First-principles data

r2SCAN+rVV10 run on one H2 molecule on free-standing graphene with a 21.8° tilt boundary of pentagons and heptagons, at the transition state for passing through finished: centre-of-mass distance to the sheet's mid-plane = 0.07 Å, lateral center-of-mass offset from the defect center = 0.02 Å, acute angle between the molecule's axis and the sheet's normal = 6 degrees, Bader charge q of the molecule = -0.02 e, distance between the closest pair of molecule H and sheet C atoms = 1.64 Å, H-H bond length in the molecule = 0.713 Å